Simulation summary

Compound & Space group & System & Theory & Remark & Result \\
\hline
CuAu$_{3}$Ag$_{2}$In$_{4}$Sn$_{2}$ & Fmm2 & - & PET-OMAD-S (machine-learned potential) & - & Hill-averaged shear modulus G$_{H}$ 13.38 GPa; aggregate Young's modulus Y (VRH) 37.88 GPa; highest Γ-point phonon frequency of the simulation cell 177.6 cm⁻¹; mixing energy relative to Au$_{2}$AgIn$_{2}$Sn and Cu$_{2}$AgIn$_{2}$Sn in the P$\bar{4}$m2 structure 0.139 meV/atom; Poisson's ratio (Voigt–Reuss–Hill average) 0.415; longitudinal sound velocity v$_{l}$ (polycrystalline) 3.049 km s⁻¹ \\
Zr$_{2}$Ru$_{3}$PdSi$_{3}$ & Amm2 & - & GGA-PBEsol & - & density of states within about 0.2 eV of the Fermi energy 0.674 states/eV per atom; Hill-averaged shear modulus G$_{H}$ 77.54 GPa; aggregate Young's modulus Y (VRH) 207.5 GPa; Poisson's ratio (Voigt–Reuss–Hill average) 0.338; longitudinal sound velocity v$_{l}$ (polycrystalline) 6.155 km s⁻¹; speed of sound (shear waves, polycrystal) 3.045 km s⁻¹ \\
Au2Sn3 & P63/mmc & neutral Sn vacancy (4-fold site), 40-atom cell, Sn-rich & GGA-PBEsol & doubtful & defect formation energy 0.7 eV \\
Ba$_{2}$MnCrP$_{4}$O$_{14}$ & P1 & - & GGA-PBEsol & - & E$_{form}$ -2.5 eV/atom \\
Ti$_{2}$MnTe$_{6}$ & - & V$_{Ti}^{×}$ defect in a sheet, 27-atom cell, from the pure elements & GGA-PBEsol & - & defect formation energy 3.6 eV \\
(010) Na$_{2}$CN$_{2}$ surface & C2/m & 14.8 Å film & GGA-PBEsol & - & γ$_{surf}$ 0.3 J m-2 \\
(100) CaAl$_{2}$Se$_{4}$ surface & I422 & 3.7 Å film & WC & - & electron affinity 3.1 eV \\
NaScBi$_{2}$O$_{6}$ & R3 & - & r²SCAN & - & E$_{form}$ -1.9 eV/atom \\
WMo$_{2}$Se$_{3}$Te$_{3}$ & - & ultrathin sheet & sX-LDA & doubtful & IP 5.2 eV \\
Hf4Zr2S3 & P-1 & - & AM05 & - & density of states within about 0.4 eV of the Fermi energy 0.372 states/eV per atom \\
Co2Ag3Cu & P3m1 & - & EAM (force field) & - & c$_{44}$ 34.79 GPa; Poisson's ratio (Voigt–Reuss–Hill average) 0.357; longitudinal sound velocity v$_{l}$ (polycrystalline) 4.378 km s⁻¹; speed of sound (shear waves, polycrystal) 2.065 km s⁻¹; Debye temperature from elastic wave velocities 284.0 K \\
Fe7Ni2 & P-3m1 & - & GGA-PBEsol & without LO-TO splitting & top zone-centre optical mode 279 cm⁻¹ \\
CuAl$_{2}$O$_{4}$ spinel & - & - & r²SCAN & - & total magnetic moment per cell 8 μB; maximum atom-resolved spin moment 0.672 μB \\
(010) BeZnS$_{2}$ surface & Cm & 3.6 Å film & HSE & - & electron affinity 2.4 eV \\
SrZrCu$_{10}$ & Pmmm & Zn$_{Cu}$ defect (site 2 of 5), 1 in 20 & MS-PBEl & doubtful: it includes the strain energy of another functional's geometry & energy of substitution -0.3 eV \\
Cd3Zn2Se2Te3 & R3m & (11-20) surface, 6.5 Å film & HSE & - & calculated energy gap 2.3 eV \\